Compound	Symmetry	Functional	Remark	Result
NiMnSe2	R3m	r²SCAN	-	largest atomic moment 4.24 μB; magnetisation 0.48 T; lead of parallel spins over the best other order 47 meV per magnetic atom
LiCrO(SO4)	C2/c, #15	r2SCAN+U	-	largest atomic moment 2.25 μB; magnetisation 0.00 T; lead of parallel spins over the best other order -42.2 meV per magnetic atom
Ni2Fe3F10	C2/m, #12	r2SCAN+U	-	largest atomic moment 3.47 μB; magnetisation 0.51 T; lead of parallel spins over the best other order -14 meV per magnetic atom
LiCoAsO4	Cmcm, #63	r2SCAN+U	-	largest atomic moment 2.61 μB; magnetisation 0.00 T; lead of parallel spins over the best other order -6 meV per magnetic atom
Li11Ni5O16	Cm, #8	r2SCAN+U	the magnetic order is undecided	largest atomic moment 0.67 μB; magnetisation 0.00 T; lead of parallel spins over the best other order -1 meV per magnetic atom
EuClF	Pnma	r²SCAN	the magnetic order is undecided	largest atomic moment 6.77 μB; magnetisation 1.42 T; lead of parallel spins over the best other order 0.0 meV per magnetic atom
RbMn2AsS	Cmmm	r2SCAN+rVV10	-	largest atomic moment 3.90 μB; magnetisation 0.00 T; lead of parallel spins over the best other order -500 meV per magnetic atom
K3Mn2O8	R-3m, #166	r²SCAN	-	largest atomic moment 0.42 μB; magnetisation 0.06 T; size of the spin polarisation at Fermi level 100 %